Simulation summary

When Se diffusion along the Σ5 (310)[001] symmetric tilt grain boundary in fcc Ag is calculated with RPBE (remark: the same calculation in r2SCAN missed its lab check), the Se_Ag–V_Ag pair migration barrier along [001] is 0.34 eV, the Se_Ag–V_Ag pair migration barrier along [1-30] is 0.54 eV and the migration energy of the Se interstitial or interstitialcy along [1-30] is 0.51 eV.